Simulation summary

r²SCAN+D4 predicts that SbP in #160 has a G of 39 GPa and a Young's modulus of elasticity of 92 GPa.

r²SCAN+rVV10 gives SbS2 in P21 a G of 17 GPa and a Young's modulus of elasticity of 39 GPa.

r²SCAN+U predicts that Fe₂P₂O₇ in #14 has a G of 47 GPa and a Young's modulus of elasticity of 125 GPa.

r²SCAN predicts that orthorhombic YMnO₃ in #62 has a G of 80 GPa and a Young's modulus of elasticity of 208 GPa.

LDA predicts that SrCo₂Ge₂ in #139 has a G of 63 GPa and a Young's modulus of elasticity of 154 GPa.

r²SCAN predicts that LiNb₁₀O₁₈ in #14 has a G of 85 GPa and a Young's modulus of elasticity of 219 GPa.

r²SCAN+rVV10 gives Ru₅Rh₄ in #139 a G of 203 GPa and a Young's modulus of elasticity of 503 GPa.

r²SCAN gives Ba₂InTaO₆ in #225 a G of 89 GPa and a Young's modulus of elasticity of 226 GPa.

r²SCAN predicts that CrSBr in #216 has a G of 22 GPa and a Young's modulus of elasticity of 55 GPa.

r²SCAN+rVV10 gives MgZn₄Te₅ in #82 a G of 22 GPa and a Young's modulus of elasticity of 57 GPa.

r²SCAN gives PtGaGe in F-43m a G of 22 GPa and a Young's modulus of elasticity of 61 GPa.

r²SCAN predicts that Sc₅Se₆ in #12 has a G of 49 GPa and a Young's modulus of elasticity of 119 GPa.

r²SCAN predicts that InGa₂AlO₆ in #8 has a G of 71 GPa and a Young's modulus of elasticity of 186 GPa.

r²SCAN predicts that Th₅Cu₆ in #65 has a G of 27 GPa and a Young's modulus of elasticity of 73 GPa.

r²SCAN+U predicts that MnNbCl₆ in #148 has a G of 19 GPa and a Young's modulus of elasticity of 46 GPa.

r²SCAN predicts that Na₄TiO₄ in #2 has a G of 29 GPa and a Young's modulus of elasticity of 75 GPa.

r²SCAN gives ZnHfO₃ in #167 a G of 90 GPa and a Young's modulus of elasticity of 234 GPa.

r²SCAN predicts that HfNbFe₄ in #216 has a G of 95 GPa and a Young's modulus of elasticity of 239 GPa.

r²SCAN predicts that Sr₂Mn₃O₈ in #12 has a G of 54 GPa and a Young's modulus of elasticity of 143 GPa.

r²SCAN+rVV10 gives RbCaAs in #194 a G of 23 GPa and a Young's modulus of elasticity of 57 GPa.

r²SCAN+rVV10 gives Ga4As3P in P-43m a G of 50 GPa and a Young's modulus of elasticity of 124 GPa.

r²SCAN gives Zr₄TlC₃ in #166 a G of 108 GPa and a Young's modulus of elasticity of 265 GPa.

r²SCAN gives CaV₄Se₈ in #216 a G of 14 GPa and a Young's modulus of elasticity of 39 GPa.

r²SCAN gives alpha-Ta₅Si₃ in #140 a G of 125 GPa and a Young's modulus of elasticity of 316 GPa.

r²SCAN+U predicts that SnVO₄ in #109 has a G of 106 GPa and a Young's modulus of elasticity of 275 GPa.

r²SCAN gives Mg₂ZnS₃ in #9 a G of 25 GPa and a Young's modulus of elasticity of 66 GPa.

r²SCAN+rVV10 predicts that Ir₂SnSb in #26 has a G of 68 GPa and a Young's modulus of elasticity of 177 GPa.

r²SCAN predicts that Mo₅B₃ in #140 has a G of 179 GPa and a Young's modulus of elasticity of 450 GPa.

r²SCAN predicts that Dy₂PdGa₃ in #8 has a G of 50 GPa and a Young's modulus of elasticity of 127 GPa.

r²SCAN gives TmHgO in #129 a G of 31 GPa and a Young's modulus of elasticity of 82 GPa.

r²SCAN gives LaIrGe₃ in #107 a G of 55 GPa and a Young's modulus of elasticity of 142 GPa.

r²SCAN+rVV10 gives Sn₅SbTe₄ in #139 a G of 26 GPa and a Young's modulus of elasticity of 66 GPa.